Simulation summary

formula & case & functional & remark & result \\
\hline
Si(100)-(2×1), with one H on each dimer atom & etch step (*Si)2(*SiH)Si(NH2) + HCl(g) → (*Si)2SiCl(NH2) + *SiH2 (HCl breaking the Si-Si dimer bond), 1.18 nm² cell & r2SCAN+rVV10 & - & change in the cell's outward dipole (at the transition state, from the surface before the step) -0.48 e Å; Hirshfeld charge of the reacting Cl atom (at the transition state) -0.24 e; Hirshfeld charge of the reacting H atom (at the transition state) -0.03 e; change in the cell's outward dipole (with the products adsorbed, from the surface before the step) -0.14 e Å \\
bare (10-10) surface of GaN & etch step (*N)2(*NH)GaCl → the surface without it + GaCl(g) (GaCl leaving; once the site has reacted with 1 HCl), simulation cell of 0.99 nm² & r2SCAN+rVV10 & - & change in the cell's outward dipole (after the step, with any gaseous product gone, from the surface before the step) 0.45 e Å \\
otherwise H-covered 4H-SiC(000-1) & reaction CH3* + H* → CH2* + H2(g) (elimination from an adsorbed fragment; the group's H leaves with the other site's H) at two neighbouring top atoms (C-CH3 and C-H), 0.98 nm² cell & r2SCAN+rVV10 & - & change in the cell's outward dipole (at the transition state, from the surface before the step) -0.10 e Å; change in the cell's outward dipole (after the step, with any gaseous product gone, from the surface before the step) -0.11 e Å \\
Si0.5Ge0.5(100)-(2×1), with one Cl on each dimer atom & etch step (*GeCl)(*Si)2SiCl + HCl(g) → (*Si)2SiCl2 + *GeHCl (HCl breaking the Si-Ge dimer bond), at the Si that starts bonded to Cl at 2.05, Si at 2.34, Si at 2.36 and Ge at 2.47 Å, whose 2.47 Å bond breaks, 1.22 nm² cell & r2SCAN+rVV10 & one random arrangement of the alloy & change in the cell's outward dipole (at the transition state, from the surface before the step) 0.15 e Å; Hirshfeld charge of the reacting Ge atom (at the transition state) 0.05 e; Hirshfeld charge of the reacting Si atom (at the transition state) 0.15 e; Hirshfeld charge of the reacting Cl atom (at the transition state) 0.09 e; Hirshfeld charge of the reacting H atom (at the transition state) 0.03 e; change in the cell's outward dipole (with the products adsorbed, from the surface before the step) 0.00 e Å \\
(101) surface of α-cristobalite SiO2 with a single-silanol density of 4.9 nm⁻² & etch step (*O)2HfF2 + HCl(g) → (*O)HfClF2···*OH (HCl adding across the Hf-O back bond; once the site has reacted with 1 HF; Hf in place of the reacting Si atom; the site also has a dative bond to *OH), simulation cell of 1.63 nm² & r2SCAN+rVV10 & - & change in the cell's outward dipole (with the products adsorbed, from the surface before the step) -0.21 e Å \\
(2×1)-reconstructed Ge(100) surface with each dimer atom capped by a single H & etch step (*Ge)2(*GeH)GeH + HCl(g) → (*Ge)2GeHCl + *GeH2 (HCl breaking the Ge-Ge dimer bond), simulation cell of 1.28 nm² & r2SCAN+rVV10 & - & change in the cell's outward dipole (at the transition state, from the surface before the step) -0.49 e Å; Hirshfeld charge of the reacting Cl atom (at the transition state) -0.29 e; Hirshfeld charge of the reacting H atom (at the transition state) -0.04 e; change in the cell's outward dipole (with the products adsorbed, from the surface before the step) -0.20 e Å \\
H-capped 4H-SiC(000-1) & neutral S atom on C's site, in-plane supercell area of 0.98 nm² & r2SCAN+rVV10 & includes a rearrangement of the surface & change in the cell's outward dipole (with S in the third atomic layer, from the slab with S in the fifth atomic layer) 0.16 e Å \\
clean Si(001)-2×1, strained by +3.0% in its plane & reaction Sb (adatom) + Si (top layer) → Sb (top layer) + Si (adatom) (incorporation of an adatom), in-plane supercell area of 2.51 nm² & r2SCAN+rVV10 & a bare dimer is flat rather than buckled in some state; on this stretched face a flat dimer may be lower & change in the cell's outward dipole (with Sb in the top layer, and the Si atom that it displaced as an adatom nearby, from the slab with Sb as an adatom) -0.04 e Å \\
β-Si3N4(0001) terminated with 6.0 NH2 and 6.0 NH groups per nm² & reaction N-SiH(NMe2)2* + NH2 → N-Si(NMe2)2* + NH3 (hydrogen abstraction by a radical; following N-H* + SiH(NMe2)3 → N-SiH(NMe2)2* + HNMe2; the grafted Si is bonded to one NH of the surface), in-plane supercell area of 1.50 nm² & r2SCAN+rVV10 & - & change in the cell's outward dipole (after the step, with any gaseous product gone, from the surface before the step) 0.02 e Å \\
anatase TiO2 (101) surface without adsorbates & etch step *TiBr2 + HBr(g) → *TiBr2-Br + H (on 1 O) (HBr splitting its H-Br bond; once the site has reacted with 2 HBr), simulation cell of 1.16 nm² & r2SCAN+rVV10 & the reference surface relaxed to a lower form; the saddle covers only a later part of the step; the site starts with other ligands than the equation's & change in the cell's outward dipole (at the transition state, from the surface before the step) 0.04 e Å \\
a-Al2O3 surface at a coverage of 7.2 F nm⁻² & etch step HCl(g) → Cl (on 1 Al) + H (on 1 O) (HCl splitting its H-Cl bond, starting over Al and O), simulation cell of 1.11 nm² & r2SCAN+rVV10 & a surface atom is also pulled from its site; one patch of a glass that a learned potential made; the product has a lower form; the surface is metastable, as it has a lower form & change in the cell's outward dipole (with the products adsorbed, from the surface before the step) -0.09 e Å \\
adsorbate-free InP(110) & reaction H2S(g) → SH* + H* (dissociative adsorption; SH goes to the In atom and H to the P atom) at two top atoms that surface each other across a trough (bare In and bare P), in-plane supercell area of 1.47 nm² & r2SCAN+rVV10 & - & change in the cell's outward dipole (at the transition state, from the surface before the step) -0.05 e Å; change in the cell's outward dipole (with the products adsorbed, from the surface before the step) -0.23 e Å \\